DFT results

At the DFT (r2SCAN) level, a germanium dopant on a tin site (Ge(Sn)) (next to 3 Au and 3 Cu) in AuCu3Sn4 in P-3m1, No. 164 (6.25% Ge) shows a density of states within about 0.4 eV of the Fermi energy of 0.298 states/eV per atom.
At the DFT-PBE level, neutral copper at an interstitial site (Cu(i)) in AlBSb2 in R3m, No. 160 (28-atom cell) shows a density of states within about 0.4 eV of the Fermi energy of 0.165 states/eV per atom.
According to LAK, the neutral vacancy (V(Li)) (site 2 of 2) in 9R lithium metal (48-atom cell) has a density of states within about 0.4 eV of the Fermi energy of 0.410 states/eV per atom.
At the DFT (LDA) level, a lead dopant on a zirconium site (Pb(Zr)) in C2NbZr in P4/mmm, No. 123 (1 in 8) shows a density of states within about 0.4 eV of the Fermi energy of 0.308 states/eV per atom.
At the WC level, neutral antisite nickel on the silicon sublattice (Ni(Si)) in Co3NiSi8 in Pm-3m, No. 221 (24-atom cell) shows a density of states within about 0.4 eV of the Fermi energy of 0.395 states/eV per atom.
At the AM05 level, Ga substituting for Sn in SnO in Pmmn (under -1.6% of biaxial strain in the (100) plane, 25% Ga) shows a density of states within about 0.4 eV of the Fermi energy of 0.189 states/eV per atom.
At the DFT-PBEsol level, a germanium dopant on an arsenic site (Ge(As)) in rubidium arsenide (Rb3As) in P63/mmc, No. 194 (1 in 6) (remark: doubtful) shows a density of states within about 0.4 eV of the Fermi energy of 0.323 states/eV per atom.
According to DFT-PBE, C3Mo2SiZr2 in P63mc, No. 186 has a density of states within about 0.4 eV of the Fermi energy of 0.384 states/eV per atom.
At the DFT (r2SCAN) level, a lithium dopant on a silver site (Li(Ag)) in CuPt-type AgPt (6.25% Li) shows a density of states within about 0.4 eV of the Fermi energy of 0.441 states/eV per atom.
According to DFT-PBE, Al4CuW in Cmme, No. 67 has a density of states within about 0.4 eV of the Fermi energy of 0.441 states/eV per atom.
At the optB88-vdW level, a neutral O vacancy (next to 2 Nb) in Ba2NbTiO6 in P4/mmm (30-atom cell) shows a density of states within about 0.4 eV of the Fermi energy of 0.324 states/eV per atom.
According to WC, hexagonal tantalum disilicide has a density of states within about 0.4 eV of the Fermi energy of 0.300 states/eV per atom.